Crystal  Space group  Method  Remark  Result
Ge<sub>3</sub>AsTe<sub>6</sub>  No. 11  r2SCAN+rVV10  -  elastic constant C<sub>44</sub> 11.0 GPa; elastic constant C<sub>55</sub> 20.7 GPa; elastic constant C<sub>66</sub> 23.3 GPa; elastic constant C<sub>15</sub> 8.4 GPa; elastic constant C<sub>25</sub> 7.8 GPa; elastic constant C<sub>35</sub> -2.8 GPa
Sc<sub>4</sub>MgIr<sub>2</sub>Ga  No. 166  r²SCAN  -  elastic constant C<sub>11</sub> 181 GPa; elastic constant C<sub>12</sub> 89.1 GPa; elastic constant C<sub>13</sub> 83.5 GPa; elastic constant C<sub>33</sub> 183 GPa; elastic constant C<sub>44</sub> 41.1 GPa; elastic constant C<sub>14</sub> -8.5 GPa
HgAs<sub>2</sub>  No. 12  r2SCAN+rVV10  elastically unstable  elastic constant C<sub>46</sub> -2.7 GPa
MgBr<sub>2</sub>·9H<sub>2</sub>O  No. 15  r2SCAN+rVV10  -  elastic constant C<sub>11</sub> 21.9 GPa; elastic constant C<sub>12</sub> 10.4 GPa; elastic constant C<sub>13</sub> 17.5 GPa; elastic constant C<sub>22</sub> 26.0 GPa; elastic constant C<sub>23</sub> 13.0 GPa; elastic constant C<sub>33</sub> 44.4 GPa
Sn<sub>4</sub>Se<sub>3</sub>S<sub>2</sub>  No. 12  r2SCAN+rVV10  -  elastic constant C<sub>11</sub> 56.1 GPa; elastic constant C<sub>12</sub> 37.5 GPa; elastic constant C<sub>13</sub> 34.1 GPa; elastic constant C<sub>22</sub> 75.7 GPa; elastic constant C<sub>23</sub> 26.2 GPa; elastic constant C<sub>33</sub> 65.7 GPa
Ti<sub>2</sub>NiRh<sub>5</sub>  No. 55  r²SCAN  -  elastic constant C<sub>44</sub> 169 GPa; elastic constant C<sub>55</sub> 170 GPa; elastic constant C<sub>66</sub> 84.7 GPa
ordered Sc<sub>3</sub>SiSe<sub>1.5</sub>S<sub>0.5</sub>  No. 12  r²SCAN  -  elastic constant C<sub>44</sub> 79.5 GPa; elastic constant C<sub>55</sub> 51.2 GPa; elastic constant C<sub>66</sub> 47.1 GPa; elastic constant C<sub>15</sub> 14.5 GPa; elastic constant C<sub>25</sub> -8.3 GPa; elastic constant C<sub>35</sub> -7.8 GPa
LaY<sub>3</sub>Co  No. 12  r²SCAN  -  elastic constant C<sub>44</sub> 20.4 GPa; elastic constant C<sub>55</sub> 22.2 GPa; elastic constant C<sub>66</sub> 24.5 GPa; elastic constant C<sub>15</sub> 1.5 GPa; elastic constant C<sub>25</sub> 4.0 GPa; elastic constant C<sub>35</sub> 2.0 GPa
TiP<sub>2</sub>S<sub>6</sub>  No. 43  r²SCAN  -  elastic constant C<sub>44</sub> 13.9 GPa; elastic constant C<sub>55</sub> 1.8 GPa; elastic constant C<sub>66</sub> 10.2 GPa
BiInS<sub>2</sub>  No. 12  r2SCAN+rVV10  -  elastic constant C<sub>11</sub> 161 GPa; elastic constant C<sub>12</sub> 24.7 GPa; elastic constant C<sub>13</sub> 21.1 GPa; elastic constant C<sub>22</sub> 83.2 GPa; elastic constant C<sub>23</sub> 31.7 GPa; elastic constant C<sub>33</sub> 69.8 GPa
Ta<sub>5</sub>Ni<sub>4</sub>P<sub>4</sub>  No. 87  r²SCAN  -  elastic constant C<sub>11</sub> 383 GPa; elastic constant C<sub>12</sub> 162 GPa; elastic constant C<sub>13</sub> 173 GPa; elastic constant C<sub>33</sub> 394 GPa; elastic constant C<sub>44</sub> 142 GPa; elastic constant C<sub>66</sub> 120 GPa
Fe<sub>2</sub>Sb<sub>3</sub>  No. 167  r²SCAN  -  elastic constant C<sub>11</sub> 115 GPa; elastic constant C<sub>12</sub> 39.7 GPa; elastic constant C<sub>13</sub> 48.8 GPa; elastic constant C<sub>33</sub> 117 GPa; elastic constant C<sub>44</sub> 63.8 GPa; elastic constant C<sub>14</sub> -7.2 GPa
Ag<sub>2</sub>HgSI<sub>2</sub>  No. 36  r2SCAN+rVV10  -  elastic constant C<sub>11</sub> 41.6 GPa; elastic constant C<sub>12</sub> 29.4 GPa; elastic constant C<sub>13</sub> 25.5 GPa; elastic constant C<sub>22</sub> 36.5 GPa; elastic constant C<sub>23</sub> 19.8 GPa; elastic constant C<sub>33</sub> 45.2 GPa
BaBeSiO<sub>4</sub>  No. 8  r²SCAN  -  elastic constant C<sub>11</sub> 171 GPa; elastic constant C<sub>12</sub> 59.2 GPa; elastic constant C<sub>13</sub> 33.7 GPa; elastic constant C<sub>22</sub> 251 GPa; elastic constant C<sub>23</sub> 58.7 GPa; elastic constant C<sub>33</sub> 176 GPa
La<sub>3</sub>Ag<sub>3</sub>Al<sub>8</sub>  No. 71  r²SCAN  -  elastic constant C<sub>44</sub> 66.6 GPa; elastic constant C<sub>55</sub> 50.9 GPa; elastic constant C<sub>66</sub> 73.4 GPa
TiTaP  No. 62  r²SCAN  -  elastic constant C<sub>44</sub> 123 GPa; elastic constant C<sub>55</sub> 85.5 GPa; elastic constant C<sub>66</sub> 137 GPa